Computed values

| Compound | Space group | Case | Theory | Formation energy with Fermi level in mid gap [eV] |
|---|---|---|---|---|
| tetragonal barium zirconium nitride BaZrN$_2$ | P4/nmm, #129 | K$_{Ba}$ defect, in the growth limit that most favours this defect | r²SCAN with HSE06 band edges | 1.04 |